Simulation summary

crystal; symmetry; system; method; remark; result
Bi1 Ga1 Se3; #2; neutral F interstitial (F_{i}), 30-site supercell, all Δμ = 0 relative to the elemental phases; HSE06 hybrid DFT; doubtful: it includes the strain energy of another functional's geometry; E_form -1.9 eV
C3 Ga1 N1 Si3; #6; neutral Ga-site vacancy (V_{Ga}), 32-site supercell, all Δμ = 0 relative to the elemental phases; TM; doubtful: it includes the strain energy of another functional's geometry; E_form 5.7 eV
Mn3 Rb2 Se4; #72; neutral native Mn interstitial (Mn_{i}), 36-site supercell, all Δμ = 0 relative to the elemental phases; r²SCAN+rVV10; "not the ground state; doubtful: it includes the strain energy of another functional's geometry"; E_form 1.2 eV
Be1 Se4 Zn3; #215; Zn-site Ga (Ga_{Zn}), on 1 of 12 sublattice sites; r2SCAN meta-GGA; -; "unit-cell parameter a 5.567 Å; mean dopant–neighbour distance over the 4 closest atoms 2.580 Å; ΔV/V (per-atom volumes) 1.488 %"
Ge1 Si1; #11; -; r2SCAN meta-GGA; -; "unit-cell parameter a 5.544 Å; lattice constant b 3.925 Å; c-axis length 7.844 Å; angle β between the conventional lattice vectors a and c 90.03 °"
NbRhNi4; F-43m; Co substituting for Rh, 1 in 4; GGA-PBEsol; doubtful: two programs disagree under PBEsol; substitution energy 0.8 eV
Al2 Cu1 Pt2; #127; -; DFT-LDA; -; DOS near E_F (about ±0.4 eV) 0.247 states/eV per atom
Co3 Ni6 Pd1(010) surface; #11; 7.0 Å thick film; N12; doubtful: it includes the strain energy of another functional's geometry; γ_surf 2.3 J m-2